Q: What does optB86b-vdW give for the bilayer of MoSSe (Se-Mo-S from the bottom) over MoSSe (S-Mo-Se from the bottom) along the sliding path from AbA BcB to AbA CaC (under a vertical pressure of 1 GPa, sites lettered from the bottom, anions in capitals) (remark: the same calculation in r2SCAN+rVV10 missed its lab check; sensitive to the choice of valence shells)?
A: The shear domain wall width (Frenkel-Kontorova model) is 3.39 nm.